Calculated properties

We ran r2SCAN+rVV10 on the reaction [C4H9S]* + HfCl4 → Cl* + [C4H9S]HfCl3 at a full inhibitor layer of butanethiol (bound by BuSH → C4H9S* + ½ H2; 5.7 per nm²) on pristine Ir(111) (1.59 nm² cell) and found that its Bader charge of the reacting Ir atom at the transition state is 0.07 e, its Bader charge of the reacting S atom at the transition state is -0.41 e, its Bader charge of the reacting Hf atom at the transition state is 2.25 e and its Bader charge of the reacting Cl atom at the transition state is -0.47 e.